When the elementary step Mo(CO)* + * → Mo* + CO* on Mo(110) is calculated with r2SCAN+rVV10//rev-vdW-DF2 (remark: the same calculation in rev-vdW-DF2 missed its lab check), the reaction barrier measured from the adsorbed reactant is 0.20 eV.
When the reaction cyclo[CH(O)CHCHCHCHCH]* → cyclo[CCH(O)CHCHCHCH]* + H* on Ru(10-11) is calculated with rev-vdW-DF2 (remark: this method missed its lab check), the reaction barrier measured from the adsorbed reactant is 0.68 eV.
We ran r2SCAN+rVV10//rev-vdW-DF2 on the reaction Rh(acac)(cod)* → Rh(cod)* + acac* on Rh(111) precovered with 5.1 H per nm² (1.57 nm² cell, acac: acetylacetonate, cod: 1,5-cyclooctadiene) (remark: the same calculation in rev-vdW-DF2 missed its lab check on clean surfaces' barriers; DFT didn't follow the whole path; an earlier saddle may be higher; the slab's lower magnetic state isn't used) and found that its reaction barrier measured from the adsorbed reactant is 0.43 eV and its E_TS − E(gas-phase reactant) is -2.87 eV.
We ran RPBE//rev-vdW-DF2 on the reaction cyclo[CH(O)CH2CH2CHCHCH2CH2CH]* → cyclo[CCH(O)CH2CH2CHCHCH2CH2]* + H* on Ir(111) and found that its reaction barrier measured from the adsorbed reactant is 0.28 eV.